DFT results

PO adsorbed on Ni-terminated δ-Ni2Si(100) (axes b < a < c) by optB88-vdW//rev-vdW-DF2 (remark: the same calculation in rev-vdW-DF2 missed its lab check) -> formation energy relative to H2O(g), PH3(g) and H2(g) -1.01 eV
Si(001)-2×1 with adsorbed H on all spectator sites, band of the Si-H stretch of SiH2 bonded to two Si (the lower in wavenumber of 2 such; one mode per cell) at the reacting site before the step Cl* + H* → HCl(g) (with both atoms from the first of two neighbouring top atoms that aren't dimerised (SiH-Cl and SiH-H); each site atom also has an outer H), lateral cell size 2.4 nm² by GGA-PBEsol (remark: not checked against measurements; rough, from few k-points) -> infrared band strength per cell, summed over the two in-plane axes 150 km/mol